Simulation summary

Within DFT (PBEsol), K2PdC2 (space group P-3m1) (with the lattice vectors of Rb2PdC2) is found to have a lowest optical phonon at the zone centre (negative if imaginary) of 43.45 cm⁻¹.

In2GaAlP4 (space group Cm) (-2% biaxial strain in the (001) plane) was studied in DFT (PBEsol), where its lowest optical phonon at the zone centre (negative if imaginary) equals 51.22 cm⁻¹.

Within GFN1-xTB (tight binding), SiGe (space group Pmm2) is found to have a lowest optical phonon at the zone centre (negative if imaginary) of 67.53 cm⁻¹.

Pb2ZrSnO6 (space group Cm) was studied in SevenNet-l3i5 (machine-learned potential), where its lowest optical phonon at the zone centre (negative if imaginary) equals 32.29 cm⁻¹.

LiBaAs (space group P-6m2) (+1.2% biaxial strain in the (0001) plane) was studied in RPBE, where its lowest optical phonon at the zone centre (negative if imaginary) equals 74.69 cm⁻¹.

Cd2Hg2S3Te (space group P3m1) was studied in Stillinger-Weber (force field), where its lowest optical phonon at the zone centre (negative if imaginary) equals 37.84 cm⁻¹.

BaCaTi2O6 (space group P4/mmm) (+1.5% equibiaxial strain in (001), other strain components zero) was studied in DFT (PBEsol), where its lowest optical phonon at the zone centre (negative if imaginary) equals -200.2 cm⁻¹.

Within DFT (PBEsol), SnGeO4 (space group Cmmm) (+1.5% shear strain between [100] and [001]) is found to have a lowest optical phonon at the zone centre (negative if imaginary) of 114.2 cm⁻¹.

Within DFT (PBE), LiGaSSe (space group I212121) is found to have a lowest optical phonon at the zone centre (negative if imaginary) of 86.17 cm⁻¹.

In4P3As (space group Amm2) was studied in r2SCAN meta-GGA, where its lowest optical phonon at the zone centre (negative if imaginary) equals 48.40 cm⁻¹.

Within PET-OMat-S (machine-learned potential), La3YSc4O12 (space group Im-3m) is found to have a lowest optical phonon at the zone centre (negative if imaginary) of -275.2 cm⁻¹.

Within DFT (PBEsol), K4CdP2 (space group R-3m) is found to have a lowest optical phonon at the zone centre (negative if imaginary) of 52.40 cm⁻¹.